Cd<sub>2</sub>Zn<sub>3</sub>Se<sub>3</sub>Te<sub>2</sub> (#160), -1% biaxial strain parallel to (11-20) by HSE06 => calculated direct band gap 0.927 eV, strain energy 1.572 meV per atom, mean biaxial stress (tension positive) -0.916 GPa
Ta<sub>5</sub>Mo<sub>3</sub> (#65) by SevenNet-0 (machine-learned potential) => E<sub>form</sub> -0.18 eV atom⁻¹
BeZnS<sub>2</sub> (#115), -3% biaxial strain parallel to (001) by PBEsol => lowest optical phonon frequency at Γ (imaginary shown as negative) 140.4 1/cm
SrIn<sub>2</sub>SnO<sub>6</sub> (#146) by PBEsol (remark: doubtful) => directionally averaged hole effective mass (harmonic mean) 3.601 mₑ